Calculated properties

clean copper (111) versus OH-terminated amorphous HfO2 (6.7 OH/nm²), initial uptake of trichloro(cyclopentadienyl)hafnium after the inhibitor (dimethylamino)trimethylsilane (100 Pa; a layer with a one-molecule gap in each cell wherever it stays), P_prec = 10 Pa; transition-state theory on r2SCAN+rVV10 (no better than guessing on published processes) (remark: this method missed its lab check on sticking probabilities; first steps on ideal surfaces, not a film's selectivity; one patch of a glass that a learned potential made; the limits are for a further step that takes 1 s or no time; this approach missed its lab check on selectivity; uptake on HfO2 is rough); lower limit of the common logarithm of the Cu(111)-to-HfO2 uptake-rate ratio at 150 °C 2.0; lower limit of the common logarithm of the Cu(111)-to-HfO2 uptake-rate ratio at 250 °C -0.6; log10(uptake rate on Cu(111) / uptake rate on HfO2) at 150 °C, upper limit 4.9; log10(uptake rate on Cu(111) / uptake rate on HfO2) at 250 °C, upper limit 5.1